1. clean W(110), H2O adsorbed on a full inhibitor layer of ethanethiol (bound by EtSH → C2H5S* + ½ H2; 6.1 per nm²), 1.48 nm² cell: r2SCAN+rVV10 change in the cell's dipole moment on adsorption (positive if its positive end points outward) 0.11 e Å, change in work function on adsorption -0.14 eV, zero-point correction to the adsorption energy 0.03 eV, harmonic entropy of adsorption (250 °C, 1 bar) -78 J/(mol K)